Simulation summary

With detailed balance with unit sticking on rev-vdW-DF2, we obtain for C2H2 on Ni(111) (remark: this method missed its lab check on binding energies) a log10 of the desorption rate constant in s⁻¹ at 200 °C of -12.8, a log10 of the desorption rate constant in s⁻¹ at 300 °C of -7.6 and a log10 of the desorption rate constant in s⁻¹ at 400 °C of -4.0.

With a mean-field microkinetic model on rev-vdW-DF2 (worse than guessing on published processes), we obtain for thermal ALD of NiSi2 on Si-terminated NiSi2(111) from Ni(tmeda)Cl2, then SiHCl3, then H2 (doses: 10 Pa for 2 s then 100 Pa for 10 s then 100 Pa for 10 s, with 5 s purges, tmeda: tetramethylethylenediamine) (remark: this model missed its lab check; growth from the precursor alone may be false; the model has no sink for the precursor's carbon, so any that stays limits growth; some by-products' volatility is assumed; saturation is unsure, as dense layers rebuild the surface; no growth of NiSi2; that may be false, as this functional puts deposition too far uphill) a net growth per cycle (GPC) of Ni at 100 °C of 0.00 atoms/nm² and a net growth per cycle (GPC) of Si at 100 °C of 0.00 atoms/nm².

Calculations on dissociative electron attachment to gas-phase TiHF2 yielding TiF2⁻ + H with PBE0-D3(BJ)//ωB97X-D3(BJ) (remark: not checked against measurements) yield a thermochemical threshold at 0 K of 1.81 eV.

With HSE06-D3(BJ)//r2SCAN+rVV10, we obtain for methoxo(methyl)bis(methylcyclopentadienyl)hafnium adsorbed on amorphous MoO3 with 4.1 OH/nm² (model of the native oxide on Mo) (cell footprint 1.46 nm²) (remark: not checked against measurements; a lower, reacted state exists; an electron probably moves on adsorption; one patch of a glass that a learned potential made) a molecular adsorption energy (negative if bound) of -0.93 eV.

Calculations on a free-standing (010) slab of antipolar orthorhombic (Pbca) Hf0.5Zr0.5O2 with 5 cation layers (hkl relative to a 10.0 Å × 5.2 Å × 5.1 Å cell, alternating Hf and Zr cation planes, unpassivated) with r2SCAN+rVV10 (remark: not checked against measurements) yield an average bond distance in metal layer 1 counting from the face with the higher vacuum energy of 2.051 angstrom, an average bond distance in metal layer 2 counting from the face with the higher vacuum energy of 2.132 angstrom, an average bond distance in metal layer 3 counting from the face with the higher vacuum energy of 2.140 angstrom, an average bond distance in metal layer 4 counting from the face with the higher vacuum energy of 2.131 angstrom and an average bond distance in metal layer 5 counting from the face with the higher vacuum energy of 2.062 angstrom.

Calculations on an O vacancy near the SiO2/4H-SiC(11-20) interface (interface 2, depth 4.0 Å into a-SiO2, 2 silicon neighbors) with TASK (remark: one site in one model; one charge is only metastable; not converged with the cell's size; the same calculation in HSE06 missed its lab check) yield a Fermi level above the 4H-SiC VBM at which charge states +1 and 0 have equal formation energy of -0.05 eV.

With PBE0-D3(BJ)//ωB97X-D3(BJ), we obtain for the gas-phase dissociative ionization e⁻ + W(NtBu)2(NMe2) → W(NtBu)(NMe2)⁺ + NtBu + 2 e⁻ (remark: not checked against measurements; a ground state's spin is unsure) a thermochemical threshold at 0 K of 11.81 eV.

With HSE06-D3(BJ)//r2SCAN+rVV10, we obtain for the reaction [C2H5O]* + HfCl4 → Cl* + [C2H5O]HfCl3 at a full inhibitor layer of ethanol (bound by EtOH + OH* → C2H5O* + H2O; 5.9 per nm²) on amorphous HfO2 with 6.7×10¹⁴ OH/cm² (cell footprint 1.19 nm²) (remark: not checked against measurements; in the adsorbed product the ligand only bridges to the surface; one patch of a glass that a learned potential made) an adsorbed-product state energy with respect to the isolated reactants of -1.32 eV.

With r2SCAN, we obtain for the Si vacancy on Si-terminated C40 TaSi2(10-10) (top atoms shifted to the lowest form found in the cut's own cell) (remark: this method missed its lab check on pure metals' adatoms; a lower form of the defect may exist; this form of the face wouldn't be stable in equilibrium) an energy barrier to migration parallel to [010] of 1.13 eV, an Arrhenius activation energy for diffusion (formation + migration) in direction [010], stoichiometric material at 300 °C of 1.40 eV, a barrier height for migration crosswise to [010] of 2.25 eV and a ΔEf + ΔEm for diffusive transport perpendicular to [010], stoichiometric crystal at 300 °C of 2.52 eV.

With B3LYP-D4/C-PCM, we obtain for the aqueous cleavage of the P-O bond of PO(OH)2-OPO(OH)2 (a cluster model of phosphosilicate glass) by HF with H3O⁺ (3 additional explicit water molecules, 1 M preassociated etchant, associative pathway) (remark: this method missed its lab check) a Gibbs energy change at 25 °C on going from the structure at the foot of the ωB97M-V barrier to the one at its top of 103.7 kJ/mol.

Calculations on cubic MgO in Fm-3m, #225 ((110)[1-10] shear loading, all other σij = 0) with r2SCAN (remark: not checked against measurements; in r2SCAN an instability sets in before the peak) yield a shear strain (engineering) at peak stress of 28 %.

Calculations on MoO(NH3)Cl3* decomposition to MoO(NH3)Cl2* + Cl* over Mo/N-terminated β-Mo2N(001) with harmonic transition-state theory on optB88-vdW//rev-vdW-DF2 (remark: the same calculation in rev-vdW-DF2 missed its lab check on barriers) yield a log10(k1/s⁻¹), forward step, T = 200 °C of 7.7, a log10(k1/s⁻¹), forward step, T = 300 °C of 8.7, a log10(k1/s⁻¹), forward step, T = 400 °C of 9.3 and a log10 kb (s⁻¹ per site, unit coverages) at 300 °C of 8.2.